Calculated properties

Formula  Case  Functional  Remark  Saturation density of molecules, until sites are exhausted or further molecules bind over 0.5 eV more weakly than the first [molecules per nm²]
clean Cu(111) surface  inhibitor layer of methoxytrimethylsilane (bound by SiMe3(OMe) → SiC4H11O* + ½ H2), 1.48 nm² supercell  rev-vdW-DF2//r²SCAN+rVV10  r2SCAN+rVV10 missed its lab check on layers' densities and losses; the full layer is bonded otherwise than a lone molecule; the full layer is unfavourable at 200 °C and 100 Pa; this layer may not form  2.7